Simulation summary

crystal & symmetry & system & method & WF [eV] \\
\hline
TiNiZnIn & F-43m, cubic & (110) facet, film 8.7 angstroms in thickness & DFT (r2SCAN) & 4.61 \\
TiTaCu & P4/nmm, tetragonal & (100) facet, film 9.5 angstroms in thickness & DFT-PBEsol & 3.72 \\
Sc3RuPd2 & P4/mmm, tetragonal & (101) facet, film 9.2 angstroms in thickness & AM05 & 3.07 \\
ZrNiAuAl & P-3m1, trigonal & (10-10) facet, film 7.4 angstroms in thickness & r2SCAN+SOC & 3.98 \\